Calculated properties

gas-phase ion-pair formation e⁻ + GaF3(OMe2) → GaF2(OMe2)⁺ + F⁻ + e⁻ by PBE0-D3(BJ)//ωB97X-D3(BJ) (remark: not checked against measurements) -> thermochemical threshold Eth(0 K) 9.25 eV
pair of neutral S and Lu atoms in vacuum, most stable electronic state found, E = 0 for the dissociated atoms by scalar-relativistic ωB97M-V (remark: not checked against measurements) -> E_int at R = 0.25 Å 10557.8 eV, E_int at R = 0.3 Å 6698.2 eV, E_int at R = 0.35 Å 4472.6 eV, E_int at R = 0.4 Å 3102.6 eV, E_int at R = 0.45 Å 2200.8 eV, E_int at R = 0.5 Å 1580.5 eV
gaseous PdMe2, name: dimethylpalladium by binary-encounter-Bethe (BEB) theory on Hartree-Fock orbitals with an ωB97M-V threshold (remark: not checked against measurements; Hartree-Fock's electronic state may differ from DFT's) -> electron-impact total ionization cross section (TICS) at 70 eV 12.1 Å², electron-impact total ionization cross section (TICS) at 100 eV 11.8 Å², electron-impact total ionization cross section (TICS) at 200 eV 9.62 Å², electron-impact total ionization cross section (TICS) at 500 eV 5.78 Å², electron-impact total ionization cross section (TICS) at 1000 eV 3.54 Å²
Σ75 (7-51)[11-2] symmetric tilt grain boundary in fcc Cu by r2SCAN + Landauer transport (remark: this method missed its lab check) -> resistance–area product (RA) 0.0891 fΩ m², R̄ 9.39 %, Landauer conductance per unit area 1.054 ×10¹⁵ S/m²